First-principles data

DFT-r2SCAN run on RuLi4O5 (I4/m) finished: volume = 8.4 Å³ per atom
DFT-r2SCAN run on Mg3YLu2 (P-3m1) finished: formation energy = -0.07 eV per atom
r2SCAN+U run on CrTeO3F3 (R3) finished: density = 4.91 g/cm³
a fit to the RPA's screening (on r2SCAN's bands) run on KCs2P (P63/mmc) finished: inverse range of the screening = 1.06 Å⁻¹
HSEsol run on CsAlPoTe (Fmmm) finished: calculated band gap = 2.22 eV
r2SCANh run on Ti2Ba3Li4N6 (C2/m) finished: calculated least direct gap = 2.24 eV, density = 4.65 g/cm³, energy above competing phases = 27 meV/atom
DFT-r2SCAN run on Nb3Gd2N5 (P63/mmc) finished: magnetic moment = 1.40 μB per atom
DD-r2SCANH with spin-orbit coupling run on PtSrBaH6 (Aea2) finished: excess of the least direct gap over the band gap by DD-r2SCANH = 0.02 eV
vdW-DF-cx run on LaBa2N2 (P-3m1) finished: magnetic moment = 0.00 μB per atom
r2SCAN+U+rVV10 run on rinneite (FeNaK3Cl6) finished: formation energy = -1.96 eV per atom
r2SCAN+rVV10 run on Pd3K2S4 (Fmmm) finished: magnetic moment = 0.00 μB per atom
DFT-PBE run on Ni4Nb5As4 (I4/m) finished: volume = 14.7 Å³ per atom